Calculated properties

compound  symmetry  case  functional  remark  result
KTlS₅  Cm  fixed RbTlS₅ cell  DFT-PBEsol  without LO-TO splitting  highest Γ-point phonon frequency 476 cm^-1
HgInPSe  R3m  -  DFT-r2SCAN  -  calculated electronic band gap 0.22 eV
LaPd₂Ga  R3̄m  -  DFT (LDA)  -  density of electronic states g(E) within roughly 0.2 eV on either side of the Fermi level 0.544 states/eV per atom; average Fermi velocity 5.318 10⁵ m/s
zirconium(IV) sulfide (ZrS₂)  R3̄m  under biaxial strain of +3% in the (0001) plane  MACE-MPA-0+D3(BJ) (machine-learned potential)  -  atomic volume 23.7 Å3/atom
Rh₂PtNiAl₄  R3̄m  -  MACE-MPA-0 (machine-learned potential)  -  lowest zone-center optical phonon frequency (negative if imaginary) 87.67 cm^-1
MgAl₂B₆  P6/mmm  -  PET-OMat-S (machine-learned potential)  -  isotropic shear modulus μ (Hill approximation) 122.2 GPa; Young's modulus E in the Hill approximation 301.6 GPa; single-crystal elastic constant C11 556.8 GPa; single-crystal elastic constant C12 105.1 GPa; single-crystal elastic constant C13 -1.65 GPa; single-crystal elastic constant C33 421.6 GPa
NbReMo₂Se₈  Pmm2  under biaxial strain of +3% in the (010) plane  rVV10  -  density of electronic states g(E) within roughly 0.4 eV on either side of the Fermi level 0.470 states/eV per atom; total energy per atom referenced to zero strain 19.85 meV/atom; avg. in-plane stress (+ = tension) 4.826 GPa
HfRu₄Pt  F4̄3m  -  DFT-r2SCAN  -  density of electronic states g(E) within roughly 0.2 eV on either side of the Fermi level 1.501 states/eV per atom
ScCoPtAg  Pmmm  -  DFT-HSE06  doubtful  maximum zone-centre phonon frequency ω_max of the modelled cell 247.6 cm^-1
MnCo2Pt  P4/mmm  -  DFT-PBEsol  -  single-crystal elastic constant C12 186.4 GPa; single-crystal elastic constant C13 144.0 GPa; single-crystal elastic constant C33 247.8 GPa; single-crystal elastic constant C44 195.7 GPa; maximum local spin moment 2.604 Bohr magnetons; ν_VRH 0.228
YbMg₂Sb₂  P3̄m1  -  DFT-HSE06  -  calculated electronic band gap 1.03 eV
MgMnCr₄Se₈  F4̄3m  -  DFT-r2SCAN  -  direction-averaged hole mass m_h (harmonic mean) 0.670 m₀; maximum local spin moment 4.378 Bohr magnetons